Simulation summary

At the r2SCAN level, BaCdPF (P4/nmm) (remark: doubtful: it includes the strain energy of another functional's geometry) shows a ΔEf of -2.05 eV per atom.

According to r2SCAN, Sr₂ZrSnO₆ (P4/mcc) (remark: doubtful: it includes the strain energy of another functional's geometry) has a ΔEf of -3.08 eV per atom.

According to PBEsol, Ni₄GeSi (P-6) has a ΔEf of -0.49 eV per atom.

According to MACE-MPA-0 (machine-learned potential), CdMgSSe (P3m1) has a ΔEf of -0.98 eV per atom.